Simulation summary

[r²SCAN] orthorhombic HoRhSb (Pnma, no. 62): shear modulus μ = 44 GPa, Young's modulus E = 118 GPa